| Compound | Symmetry | System | Functional | Remark | Substitution energy [eV] |
|---|---|---|---|---|---|
| Al7P2As5 | R3m | point defect Sn_As (site 4 of 5), substituted fraction x = 1/15 | DFT (PBE) | - | 2.44 |
| ordered Ge1.5Si1.5C | P3m1 | point defect Ga_Si (site 2 of 3), substituted fraction x = 1/12 | DFT-LDA | doubtful: it includes the strain energy of another functional's geometry | -0.78 |
| TiSiO4 | C2 | point defect Al_Si, substituted fraction x = 1/6 | SevenNet-l3i5 (machine-learned potential) | - | 1.31 |
| TiO2 | C2 | N substituting for O (site 3 of 5), 1 in 16 | DFT (PBEsol) | - | 5.43 |
| CdZn5O6 | Pmm2 | point defect In_Zn (site 1 of 3), substituted fraction x = 1/10 | DFT (PBE) | - | 0.37 |
| InAlPSb | R3m | point defect Te_Sb, substituted fraction x = 1/7 | DFT (PBEsol) | doubtful: it includes the strain energy of another functional's geometry | -0.15 |
| WMoS2Se2 | P3m1 | point defect Te_S (next to 3 Mo), substituted fraction x = 1/8 | DFT (PBEsol) | doubtful: it includes the strain energy of another functional's geometry | 1.32 |
| galena (PbS) | Fm-3m | In substituting for Pb, 1 in 16 | SevenNet-l3i5 (machine-learned potential) | - | 0.37 |
| 4H-SiC | P63mc | point defect Bi_Si (site 1 of 2), substituted fraction x = 1/16 | PBE+D3 | doubtful: it includes the strain energy of another functional's geometry | 7.22 |
| Pt2S2SeTe | Pm | point defect Sb_Te, substituted fraction x = 1/8 | r²SCAN+D3(BJ)-ATM | doubtful: it includes the strain energy of another functional's geometry | -0.18 |
| Pd4Al3Ge | R3 | point defect Sb_Ge, substituted fraction x = 1/4 | DFT (PBEsol) | - | 0.91 |
| MoN | P63/mmc | S substituting for N, 1 in 16 | DFT (PBEsol) | - | 1.99 |